Calculated properties

With DFT-r2SCAN, we obtain for ZrS2 in P21/c a relative energy E_rel (reference: P42/nmc structure) of -175.8 meV/atom.
With r2SCAN+D3(BJ), we obtain for Se₂Zr in P6₃/mmc a relative energy E_rel (reference: P42/nmc structure) of -105.0 meV/atom.
Calculations on HfS2 in I41/amd with DFT-PBE yield a relative energy E_rel (reference: P42/nmc structure) of -162.6 meV/atom.
Calculations on low-temperature GeS₂ in Fdd2 with DFT (LDA) yield a relative energy E_rel (reference: P42/nmc structure) of -14.68 meV/atom.